First-principles data

Within hybrid DFT (HSE06), Cu5PtNi2 [I4/mmm] is found to have a cell volume per atom of 12.0 Å³/atom.
Within DFT (PBEsol), B7Bi3As2Sb2 [R3m] (remark: doubtful: the gap is so narrow that the bands may be inverted) is found to have a hole eff. mass (directional harmonic avg.) of 0.189 m_e.
MoN (molybdenum mononitride) [Pnma] (under uniaxial strain of -2.4% in the [001] direction) was studied in LAK, where its density of states within about 0.2 eV of the Fermi energy equals 0.359 states/eV per atom.
Within hybrid DFT (HSE06), CdNiF₆ [R-3] (under uniaxial strain of +2% in the [0001] direction) is found to have an electron effective mass m* of 2.88 m_e.
Within SOGGA, Nd2Co2Al [Immm] (remark: doubtful: the average over energy may be far from the value at the Fermi level itself, and can even change the other way) is found to have a density of states within about 0.2 eV of the Fermi energy of 2.897 states/eV per atom.
Within DFT (PBEsol), RhMo [P4/mmm] (biaxially strained by -2.4% in the (001) plane) is found to have a cell volume per atom of 13.9 Å³/atom.
VMo₄N₄ [I4/m] was studied in r²SCAN+SOC, where its cell volume per atom equals 10.4 Å³/atom.
dimorphite (As4S3) [Pnma] (+0.5% biaxial strain in the (001) plane) was studied in DD-r²SCANH, where its calculated band-gap energy equals 3.58 eV.
AuPt₅ [Cmmm] was studied in rVV10, where its density of states within about 0.2 eV of the Fermi energy equals 1.379 states/eV per atom.
Within HISS, CoZrAs [P4/nmm] is found to have a calculated band-gap energy of 0.00 eV.
Within DFT (r2SCAN), Zn₂BaSi₂O₇ [Cmcm] is found to have a calculated minimum direct energy gap of 4.142 eV.
Within DFT (r2SCAN), Cu3Pb [Pmmn] is found to have a cell volume per atom of 15.6 Å³/atom.